Calculated properties

When SrAg2Zn2 (I4/mmm) is calculated with r2SCAN meta-GGA, the formation energy is -0.21 eV/atom.
We ran r2SCAN meta-GGA on GdPaMn4Si4 (P4/mmm) and found that its formation energy is -0.57 eV/atom.
When tetragonal Cs2InSn2Br7 (I4/mmm) is calculated with r²SCAN+rVV10, the formation energy is -1.18 eV/atom.
When hexagonal ScInAl (P-6m2) is calculated with r2SCAN meta-GGA, the formation energy is -0.41 eV/atom.
When LiBiCu2F8 (I422) is calculated with r2SCAN meta-GGA, the formation energy is -2.29 eV/atom.
When hexagonal Ba2Cu7Al12 (P-6) is calculated with r2SCAN meta-GGA, the formation energy is -0.20 eV/atom.
When orthorhombic TaNbPt2 (Cmmm) is calculated with r2SCAN meta-GGA, the formation energy is -0.70 eV/atom.
When cubic MgIrCuIn (F-43m) is calculated with r2SCAN meta-GGA, the formation energy is -0.22 eV/atom.